Simulation summary

| formula | system | method | remark | saddle-point energy relative to the isolated reactants [eV] | reaction barrier from the adsorbed state [eV] | inhibitor-induced shift in transition-state energy (inhibited minus uninhibited surface, each at its best site) [eV] |
|---|---|---|---|---|---|---|
| non-crystalline SiO₂ with 4.1 surface OH groups per square nanometer | reaction O-H* + HfCpCl3 → O-HfCl3* + CpH (HfCpCl3 = trichloro(cyclopentadienyl)hafnium) at a full inhibitor layer of (dimethylamino)trimethylsilane (bound by SiMe3(NMe2) + H* → SiC3H9* + C2H7N; 2.8 per nm²), slab cell with a surface area of 1.45 nm² | optB88-vdW//r2SCAN+rVV10 | not checked against measurements; a higher saddle may lie on the way; one patch of a glass that a learned potential made; the slab has a lower form | 2.09 | 2.85 | 2.17 |